Simulation summary

Calculations on Mg4 S2 Se1 Te1 (No. 156) with GGA-PBEsol yield a V/N of 26 Å3/atom.